Within r2SCAN, Mg2CdZnS4 (P3m1) (P3m1 order with 30% unlike pairs) is found to have an energy relative to the P3m1 order with 20% unlike pairs of 1.234 meV/atom.